Computed values

We ran DFT (r2SCAN) on Zr4AlGe in P4/mcc and found that its nearest neighbours (Al–Al) is 2.72 Å, its nearest neighbours (Ge–Ge) is 2.72 Å and its nearest neighbours (Zr–Ge) is 2.87 Å.
We ran DFT (r2SCAN) on AcCuGa6 in P4/mmm and found that its nearest neighbours (Ga–Ga) is 2.49 Å, its nearest neighbours (Cu–Ga) is 2.57 Å and its nearest neighbours (Ac–Ga) is 3.39 Å.
We ran DFT (r2SCAN) on ZrTiAg in P4/nmm and found that its nearest neighbours (Ti–Ti) is 2.78 Å, its nearest neighbours (Ag–Ag) is 2.88 Å and its nearest neighbours (Zr–Ag) is 2.94 Å.
When Zr3Ir4Ge2Si2 in Immm is calculated with DFT (r2SCAN), the nearest neighbours (Ir–Ge) is 2.43 Å, the nearest neighbours (Ir–Si) is 2.46 Å, the nearest neighbours (Zr–Ge) is 2.86 Å and the nearest neighbours (Zr–Si) is 2.86 Å.
We ran DFT (r2SCAN) on Ca2Ir2Zn3Al in Cm and found that its nearest neighbours (Ir–Al) is 2.48 Å, its nearest neighbours (Ir–Zn) is 2.54 Å and its nearest neighbours (Ca–Ir) is 2.90 Å.
We ran DFT (r2SCAN) on Ca3Ni4Si2 in C2/m and found that its nearest neighbours (Ni–Si) is 2.30 Å and its nearest neighbours (Ca–Ni) is 2.90 Å.
When CaNiGe2O6 in P21/c is calculated with r2SCAN+U, the nearest neighbours (Ge–O) is 1.71 Å, the nearest neighbours (Ni–O) is 2.02 Å and the nearest neighbours (Ca–O) is 2.33 Å.
We ran r2SCAN+rVV10 on Ba2AgPaS5 in Cmc2_1 and found that its nearest neighbours (Ag–S) is 2.45 Å, its nearest neighbours (Pa–S) is 2.55 Å and its nearest neighbours (Ba–S) is 3.02 Å.
When Co3RuGa4 in Pmmm is calculated with DFT (r2SCAN), the nearest neighbours (Co–Ga) is 2.45 Å and the nearest neighbours (Ru–Ga) is 2.51 Å.
We ran DFT (r2SCAN) on Ti2IrPd in P4/mmm and found that its nearest neighbours (Ti–Ir) is 2.73 Å and its nearest neighbours (Ti–Pd) is 2.73 Å.
When Sc5HfZn6 in Cmmm is calculated with DFT (r2SCAN), the nearest neighbours (Hf–Zn) is 2.86 Å and the nearest neighbours (Sc–Zn) is 2.87 Å.
When Sr5Cu2Ga in I4/mcm is calculated with DFT (r2SCAN), the nearest neighbours (Cu–Cu) is 2.42 Å, the nearest neighbours (Sr–Cu) is 3.27 Å and the nearest neighbours (Sr–Ga) is 3.48 Å.
We ran DFT (r2SCAN) on Na2ScPaSe4 in P2/m and found that its nearest neighbours (Sc–Se) is 2.77 Å, its nearest neighbours (Pa–Se) is 2.87 Å and its nearest neighbours (Na–Se) is 2.93 Å.
We ran DFT (r2SCAN) on Ca5PdAu2 in Pbam and found that its nearest neighbours (Ca–Pd) is 2.86 Å and its nearest neighbours (Ca–Au) is 3.06 Å.
We ran DFT (r2SCAN) on Sc6RhIr5 in Cmmm and found that its nearest neighbours (Sc–Ir) is 2.78 Å and its nearest neighbours (Sc–Rh) is 2.78 Å.
When Ca2Ag2Sn3 in Cmcm is calculated with DFT (r2SCAN), the nearest neighbours (Ag–Sn) is 2.77 Å, the nearest neighbours (Ca–Ag) is 3.31 Å and the nearest neighbours (Ca–Sn) is 3.33 Å.